Within revTPSS, YScSi [I4/mmm, No. 139] is found to have a mean atomic volume of 22 Å3/atom. Within r2SCAN+rVV10, CsCu2F6(112) [I4_1/amd, No. 141] (remark: perhaps lowered by a distortion) is found to have a γ_surf of 0.6 J m⁻².